Simulation summary

Calculations on Ga10P8SbAs (space group Pm) with DFT-PBE (remark: doubtful: the gap is so narrow that the bands may be inverted) yield a hole effective mass (harmonic mean over directions) of 0.167 m_e.
With MACE-MPA-0 (machine-learned potential), we obtain for orthorhombic In₃Sb₂As (space group Cmc2₁) a ΔE_f of -0.2 eV/atom.
With DFT-PBE, we obtain for a (101̄0) slab of rhombohedral ZrTiN₂ (zirconium titanium nitride) (space group R3̄m) (film 5.4 angstroms in thickness) a work function Φ of 3.8 eV.
Calculations on a neutral O vacancy (next to 1 Hf and 2 Ru) in HfRu2IrO8 (space group Pmmm) (24-atom cell) with DFT-PBE yield an average DOS within approximately ±0.4 eV of the Fermi level of 0.585 states/eV per atom.
Calculations on the (010) surface of Sr3P4 (space group Fdd2) (12.9 Å film) with DFT-HSE06 yield an electron affinity χ of 2.0 eV.
Calculations on an elemental silicon(0 0 1) slab (H-terminated 12.3 Å slab) with DFT-PBE yield an electron affinity χ of 3.9 eV.
With DFT-PBEsol, we obtain for monoclinic Mg₃CdZn₂O₆ (magnesium cadmium zinc oxide) (space group Cm) (remark: doubtful) a hole effective mass (harmonic mean over directions) of 1.287 m_e.
Calculations on TiSiC2 (space group P3m1) with PET-MAD-S 1.6 (machine-learned potential) yield a min. optical phonon freq. at Γ (imag. as negative) of 236.2 cm-1.
With DFT-PBE, we obtain for a tetragonal Pt-Hg-Pb compound PtHgPb₄(1 0 0) slab (space group I422) (film 7.6 angstroms in thickness) an average DOS within approximately ±0.2 eV of the Fermi level of 0.514 states/eV per atom.
In the lab, La2O3 (P-3m1) shows a band gap of 6.0 eV (approximate). Calculations on hexagonal La2O3 (space group P-3m1) with PBE0@PBE yield a theoretical largest E_g near the Fermi energy of 6.393 eV and a theoretical energy gap between occupied and unoccupied states of 6.393 eV.
Calculations on rhombohedral Zn₂AsBr (space group R3m) with DFT (LDA) yield a lattice parameter a of 4.050 Å, a lattice constant c of 19.86 Å, a ρ of 5.044 g/cm³, an average nearest-neighbour interatomic distance of 2.396 Å and a separation of the closest pair of atoms of 2.311 Å.
With AM05, we obtain for neutral hydrogen at an interstitial site in vacancy-ordered double perovskite cesium hexachlorostannate(IV) (36-atom supercell, referenced to the pure elements) (remark: doubtful: it includes the strain energy of another functional's geometry) a defect formation enthalpy ΔH_f of 0.9 eV.
Calculations on a neutral magnesium vacancy (site 2 of 2) in orthorhombic Mg₃FeB₈ (magnesium iron boride) (space group Cmmm) (24-atom supercell, referenced to the pure elements) with MS2 (remark: doubtful: it includes the strain energy of another functional's geometry) yield a defect formation enthalpy ΔH_f of 2.3 eV.
With DFT-PBEsol, we obtain for the (110) surface of Cs2NiO2 (space group I4/mmm) (12.3 Å film) an average nearest-neighbour interatomic distance of 2.203 Å, a slab thickness d between the centres of the outermost atoms of 9.246 Å and a separation of the closest pair of atoms of 1.683 Å.
With DFT (LDA), we obtain for Sc3AlIn2N6 (space group C2/m) (remark: doubtful) a hole effective mass (harmonic mean over directions) of 0.678 m_e.
With SevenNet-0+D3(BJ) (machine-learned potential), we obtain for a nanosheet of rhombohedral MoSeTe (space group R3m) (N = 3 layers) an energy of cleavage of 0.6 J/m^2.
With PET-MAD-S 1.6 (machine-learned potential), we obtain for the (100) surface of TaRuN (space group P4/nmm) (7.6 Å film) a specific surface energy of 3.0 J/m^2.
Calculations on the (010) surface of Ca2PbO4 (space group Pbam) (4.9 Å film) with DFT-PBE (remark: doubtful: it includes the strain energy of another functional's geometry) yield a specific surface energy of 1.2 J/m^2.
With DFT-PBE, we obtain for tetragonal Ba₂ZrSnO₆ (barium zirconium tin oxide) (space group P4/mmm) a lattice parameter a of 5.939 Å and a lattice constant c of 4.231 Å.
With DFT-PBE, we obtain for chlorine substituting for selenium in a sheet of In₂SeS (on 1 of 9 sublattice sites) a substitutional energy of 0.4 eV.
With DFT (LDA), we obtain for nitrogen substituting for oxygen (next to 1 Cd and 3 Ga) in rhombohedral Cd₂InGa₃O₈ (cadmium indium gallium oxide) (space group R3̄m) (on 1 of 16 sublattice sites) a total spin moment m_s of the cell of 1 Bohr magnetons and a largest atomic spin magnetic moment of 0.658 Bohr magnetons.
With PET-OMat-S (machine-learned potential), we obtain for a neutral phosphorus vacancy (site 2 of 2) in monoclinic In₅P₂AsSb₂ (space group Cm) (30-atom supercell, referenced to the pure elements) a defect formation enthalpy ΔH_f of 2.0 eV.
Calculations on a cubic tellurium(0 0 1) slab (space group Pm3̄m) (film 12.8 angstroms in thickness) with DFT-r2SCAN (remark: doubtful: it includes the strain energy of another functional's geometry) yield a specific surface energy of 0.2 J/m^2.
With PBE+rVV10L, we obtain for orthorhombic Zr₃Co₂Ni₂Si₅ (zirconium cobalt nickel silicide) (space group Pmm2) (remark: doubtful: the average over energy may be far from the value at the Fermi level itself, and can even change the other way) an average DOS within approximately ±0.4 eV of the Fermi level of 0.391 states/eV per atom.
With DFT-PBE, we obtain for a neutral rhodium vacancy in L12 HfRh₃ (32-atom cell, Rh-rich growth conditions) a defect formation enthalpy ΔH_f of 2.5 eV.
Calculations on tetragonal barium iron tantalate (space group P4/mmm) with SevenNet-l3i5 (machine-learned potential) yield a VRH shear modulus G of 87.60 GPa, an E_Hill of 218.5 GPa, a stiffness matrix element C11 of 287.8 GPa, a stiffness matrix element C12 of 97.44 GPa, a stiffness matrix element C13 of 89.15 GPa and a stiffness matrix element C33 of 194.1 GPa.
Calculations on monoclinic InGa₂AlSb₄ (indium gallium aluminum antimonide) (space group Cm) with SevenNet-l3i5+D3(BJ) (machine-learned potential) yield a VRH shear modulus G of 15.86 GPa, an E_Hill of 42.42 GPa, a highest zone-center phonon frequency of the computed cell of 290.3 cm-1, an excess enthalpy over a mechanical mixture of Cm Ga₃AlSb₄ and Cm In₃AlSb₄ of 3.075 meV per atom, a Poisson's ratio (Hill) of 0.337 and an empirical-model Hv of 2.395 GPa.
Calculations on neutral helium at an interstitial site in trigonal TiOsP (titanium osmium phosphide) (space group P31m) (cell size N_atoms = 27) with DFT-PBEsol yield an average DOS within approximately ±0.4 eV of the Fermi level of 0.553 states/eV per atom.
When bulk CuCl (zincblende, F-43m) is measured, the band gap is 3.4 eV. With DFT-HSE06, we obtain for a wurtzite copper monochloride(112̄0) slab (space group P6₃mc) (film 7.4 angstroms in thickness) a theoretical energy band gap of 3.0 eV.
Calculations on tetragonal GeSiO₄ (space group I4₁md) with DFT-r2SCAN yield a theoretical energy band gap of 3.9 eV.
Calculations on hexagonal V₂WC₃ (vanadium tungsten carbide) (space group P6̄2c) with DFT-PBEsol yield a volume of 9 Å^3/atom.
Calculations on bismuth substituting for tellurium (next to 3 W) in hexagonal WMoTe₄ (tungsten molybdenum telluride) (space group P6̄m2) (25% Bi-doped) with LDA (VWN) yield a theoretical energy gap between occupied and unoccupied states of 0.000 eV.